First-principles data

Task: estimate the MACE-MPA-0 (machine-learned potential) result for orthorhombic Ni₂RuCoSi₂ [Pmn2₁].
Answer: transverse speed of sound in a polycrystal 3.215 km/s and elastic Debye temperature 475.0 K

Task: estimate the BEEF-vdW result for tetragonal Al₂Pt₅Y [I4/mmm].
Answer: density of states within about 0.2 eV of the Fermi level 0.222 states/eV per atom

Task: estimate the DFT-r2SCAN result for the (100) surface of La2RuZn4 [P4/nmm] (10.6 Å film).
Answer: mean distance to the nearest neighbour 2.640 Å, distance between the film's outermost nuclei 9.669 Å and shortest distance between two atoms 2.486 Å

Task: estimate the r2SCAN+rVV10 result for triclinic Pt₂Ti₂SeS₃Te₄ [P1].
Answer: energy of formation -0.8 eV/atom

Q: What does DFT-r2SCAN give for a neutral vacant La site (Va_La) in orthorhombic Al₂LuLaO₆ [Imm2] (simulation box of 40 atoms)?
A: The net spin moment of the cell is 3 μB and the largest spin moment on one atom is 0.629 μB.

Task: estimate the DFT (LDA) result for orthorhombic ZnCu₉Au₃Ba₆As₁₁ [C222].
Answer: density of states within about 0.4 eV of the Fermi level 0.351 states/eV per atom

Task: estimate the DFT (LDA) result for a Pb substitutional on Ga (Pb_Ga) in cubic GaZnCoRh [F4̄3m] (site fraction 1/8).
Answer: density of states within about 0.4 eV of the Fermi level 0.595 states/eV per atom

Task: estimate the DFT-r2SCAN result for a (112̄0) slab of rhombohedral Ti₂CSb [R3̄m] (thickness t = 6.4 Å).
Answer: density of states within about 0.2 eV of the Fermi level 0.572 states/eV per atom

Task: estimate the PET-OMat-S (machine-learned potential) result for a neutral In vacancy in BaIn2Sb [P4mm] (32-atom cell, from the pure elements).
Answer: defect formation energy 0.5 eV

Q: What does PET-OMAD-S (machine-learned potential) give for B1 potassium iodide?
A: The bulk modulus is 12 GPa.
When it is measured, the bulk modulus is 12.15 GPa (295 K, adiabatic).

Task: estimate the DFT-r2SCAN result for a (100) film of Pd4AgSn (about 8 Å thick (on the ordered crystal's own axes)).
Answer: work function 4.4 eV

Task: estimate the PET-OMat-S (machine-learned potential) result for a (112̄0) slab of rhombohedral ZnAg₂La [R3̄m] (thickness t = 4.6 Å).
Answer: surface energy 0.8 J/m2

Q: What does DFT-PBEsol give for orthorhombic MoCrAs₂ [Pmc2₁]?
A: The lattice constant a is 3.264 Å, the lattice constant b is 6.238 Å, the lattice constant c is 5.784 Å, the density is 8.397 g/cm³, the mean distance to the nearest neighbour is 2.435 Å and the shortest distance between two atoms is 2.393 Å.

Task: estimate the DFT (LDA) result for a Pd substitutional on Au (Pd_Au) in auricupride (Cu₃Au) (site fraction 1/8).
Answer: density of states within about 0.4 eV of the Fermi level 0.276 states/eV per atom

Task: estimate the DFT-r2SCAN result for tetragonal Ir₉HfSc₂ [P4/mmm].
Answer: lattice constant a 3.928 Å and lattice constant c 11.77 Å

Q: What does DFT-r2SCAN give for a neutral vacant vanadium site (Va_V) in tetragonal Ru₄VNb₃ [P4/mmm] (32-site supercell, all Δμ = 0 relative to the elemental phases)?
A: The defect formation energy is 2.3 eV.